Calculated properties

Sn3PbSi (R3m) by vdW-DF-cx => DOS near E_F (about ±0.2 eV) 0.149 states/eV per atom